Calculated properties

crystal	symmetry	case	theory	remark	isotropic ²⁷Al hyperfine coupling a [MHz]	axial ²⁷Al hyperfine coupling b (A∥ = a + 2b) [MHz]
2H-aluminum nitride	-	Be–vacancy complex (BeAl–VN), charge +1, spin 1/2, about Cs symmetry, nucleus: Al with 3 N at 1.82 to 1.83 Å, 3.45 Å from the atom with the most spin	PBEsol on HSE06 geometries	the isotropic part lacks core polarization	18.4	7.69
α-Al2O3	R-3c	Nb on Al's site, charge +1, spin 1/2, about C1 symmetry, nucleus: Al with 6 O at 1.85 to 1.98 Å, 3.59 Å from the atom with the most spin	PBEsol on HSE06 geometries	the isotropic part lacks core polarization	17.0	1.11
hexagonal La2O3	P-3m1	Al on La's site next to interstitial O, charge +1, spin 1/2, about C1 symmetry, nucleus: Al with 4 O at 1.80 to 1.84 Å, part of the defect, 2.33 Å from the atom with the most spin	r2SCAN on HSE06 geometries	the isotropic part lacks core polarization	-10.5	0.43
monoclinic ZrO2	P21/c	Al on Zr's site next to N on O's site, charge +3, spin 1/2, on the O site with 3 Zr at a mean 2.09 Å, about C1 symmetry, nucleus: Al with 4 O at 1.81 to 1.89 Å and 1 N at 1.92 Å, part of the defect, 1.92 Å from the atom with the most spin	DD-PBE0 on HSE06 geometries	the isotropic part lacks core polarization	19.0	3.99